First-principles data

Crystal; Method; Remark; Result
gaseous TaI; PBE0-D3(BJ); "spin-orbit coupling is treated only roughly; a ground state's spin is unsure"; "energy of the quintet relative to the triplet -20.0 kJ/mol; EBS − ET (broken-symmetry singlet vs triplet) 27.3 kJ mol⁻¹"
gaseous Co(CH3N(CH3)CH2CHN(CH3)CH3)Cl2; PBE0-D3(BJ)//ωB97X-D3(BJ); spin-contaminated; energy of the quintet relative to the triplet 27.9 kJ/mol
gaseous CoCl; ωB97M(2)//PBE0-D3(BJ); -; "energy of the quintet relative to the triplet 61.0 kJ/mol; EBS − ET (broken-symmetry singlet vs triplet) 71.0 kJ mol⁻¹"
gaseous TaH; ωB97M(2)//PBE0-D3(BJ); "spin-orbit coupling is treated only roughly; a ground state's spin is unsure"; "energy of the quintet relative to the triplet 3.1 kJ/mol; EBS − ET (broken-symmetry singlet vs triplet) 33.4 kJ mol⁻¹"